First-principles data

Task: estimate the DFT (PBEsol) result for tetragonal Mn3Nb2Ti (P4/mmm).
Answer: calculated electronic band gap 0.00 eV

Q: What does r2SCAN+D3(BJ) give for ZrPt3S8 (P-3m1)?
A: The calculated electronic band gap is 0.37 eV.

Task: estimate the mTASK result for palmierite-type Nb2Ba3O8 (+0.5% biaxial strain parallel to (0001)).
Answer: calculated electronic band gap 6.31 eV

Task: estimate the WC result for monoclinic InZnAuSe3 (Cm).
Answer: calculated electronic band gap 0.00 eV

Q: What does HSE06 hybrid DFT give for tetragonal Gd2O2Te (I4/mmm)?
A: The calculated electronic band gap is 1.76 eV.

Q: What does rev-vdW-DF2 give for TiMo2S8 (C2/m) (on the lattice of ZrMo2S8)?
A: The calculated electronic band gap is 0.00 eV.

Task: estimate the rVV10 result for monoclinic C7H13ClN2O5 (P2_1/c) ([001], [010] shear strain component = +3.6%) (remark: doubtful: the cell may not be fully relaxed).
Answer: calculated electronic band gap 4.23 eV

Task: estimate the WC result for tetragonal AuCsBr2 (P4/nmm).
Answer: calculated electronic band gap 0.52 eV